Computed values

1. monoclinic hafnium(IV) oxide [P2_1/c, #14], Sc_{Hf}-Al_{Hf}: r2SCAN E_bind (> 0 is attractive) for Al_{Hf}′ + Sc_{Hf}′ ⇌ (Al_{Hf}–Sc_{Hf})′′ -0.10 eV
2. monoclinic ZrO2 [P21/c], Ge on Zr's site next to N on O's site: r2SCAN (remark: Ge_Zr–N_O(+5) has rearranged away from the named sites) E_bind (> 0 is attractive) for Ge_{Zr}^{×} + N_{O}^{•••••} ⇌ (Ge_{Zr}–N_{O})^{•••••} 1.53 eV
3. HfZrO4 (hafnium zirconate) [Pc, #7], H_{i}-Va_{O}, ordered arrangement of the alloy atoms: HSE06 (remark: the atom fills the vacancy) E_bind (> 0 is attractive) for Va_{O}^{×} + H_{i}^{•} ⇌ (Va_{O}–H_{i})^{•} 2.55 eV
4. InGaZnO4 (indium gallium zinc oxide) [P2/m, #10], Sn_{Ga}-N_{O}, ordered arrangement of the alloy atoms: r2SCAN (remark: the host may rearrange around N_O–Sn_Ga(+3); the host may rearrange around N_O(+2)) E_bind (> 0 is attractive) for N_{O}^{••} + Sn_{Ga}^{•} ⇌ (N_{O}–Sn_{Ga})^{•••} -0.77 eV
5. sapphire (aluminum(III) oxide), Va_{O}-Va_{O}: PBE0 E_bind (> 0 is attractive) for Va_{O}^{••} + Va_{O}^{••} ⇌ (Va_{O}–Va_{O})^{••••} -0.68 eV, E_bind (> 0 is attractive) for Va_{O}^{•} + Va_{O}^{•} ⇌ (Va_{O}–Va_{O})^{••} 0.32 eV, E_bind (> 0 is attractive) for Va_{O}^{×} + Va_{O}^{•} ⇌ (Va_{O}–Va_{O})^{•} 0.62 eV, E_bind (> 0 is attractive) for Va_{O}^{×} + Va_{O}^{×} ⇌ (Va_{O}–Va_{O})^{×} 0.36 eV, E_bind (> 0 is attractive) for Va_{O}′ + Va_{O}^{×} ⇌ (Va_{O}–Va_{O})′ 1.17 eV, E_bind (> 0 is attractive) for Va_{O}′′ + Va_{O}^{×} ⇌ (Va_{O}–Va_{O})′′ 1.53 eV
6. quartz (silicon(IV) oxide) [P3_221, #154], Ga_{Si}-As_{Si}: HSE06 E_bind (> 0 is attractive) for As_{Si}^{•} + Ga_{Si}^{×} ⇌ (As_{Si}–Ga_{Si})^{•} 0.48 eV, E_bind (> 0 is attractive) for As_{Si}^{•} + Ga_{Si}′ ⇌ (As_{Si}–Ga_{Si})^{×} 1.38 eV, E_bind (> 0 is attractive) for As_{Si}′ + Ga_{Si}′ ⇌ (As_{Si}–Ga_{Si})′′ -0.84 eV
7. beta-gallium sesquioxide, In_{Ga}-C_{O}: PBE0 (remark: the host may rearrange around C_O–In_Ga(+2); the host may rearrange around C_O(+2)) E_bind (> 0 is attractive) for C_{O}^{••} + In_{Ga}^{×} ⇌ (C_{O}–In_{Ga})^{••} -0.09 eV
8. tetragonal rutile tin(IV) oxide, N_{O}-In_{Sn}: HSE06 (remark: In_Sn–N_O(+4) may not be converged; N_O(+4) may not be converged; the host may rearrange around N_O(+4)) E_bind (> 0 is attractive) for In_{Sn}^{×} + N_{O}^{••••} ⇌ (In_{Sn}–N_{O})^{••••} 3.32 eV